First-principles data

## orthorhombic LiY(CN2)2 in Pbcn, orthorhombic
r2SCAN + SOC results
hole-band spin splitting: 0.00 meV
valence-band spin-splitting coefficient α: 0.00 eV Å
conduction-electron spin splitting: 0.00 meV
coefficient α of the linear-in-k spin splitting in the conduction band: 0.00 eV Å

## trigonal InSBr in P3m1, trigonal
r2SCAN + SOC results
hole-band spin splitting: 32 meV
conduction-electron spin splitting: 0.00 meV
coefficient α of the linear-in-k spin splitting in the conduction band: 0.08 eV Å

## monoclinic C7H5N3S2 in P2_1/c, monoclinic
r2SCAN + SOC results
hole-band spin splitting: 0.00 meV
valence-band spin-splitting coefficient α: 0.00 eV Å
conduction-electron spin splitting: 0.00 meV
coefficient α of the linear-in-k spin splitting in the conduction band: 0.00 eV Å

## monoclinic C13H14N2O4 in P2_1, monoclinic
r2SCAN + SOC results
hole-band spin splitting: 0.00 meV
conduction-electron spin splitting: 0.00 meV